Simulation summary

r²SCAN gives SrHf2N3(0001) surface (space group No. 164) a surface energy of 1.11 J m⁻².

r²SCAN gives Sc2W3Si4(0 1 1) surface (space group No. 62) a surface energy of 2.07 J m⁻².

r2SCAN+rVV10 gives Y3InSe6(1 3 1) surface (space group No. 36) a surface energy of 0.69 J m⁻².

r²SCAN gives Cs3Ca2F7(0 0 1) surface (space group No. 139) a surface energy of 0.16 J m⁻².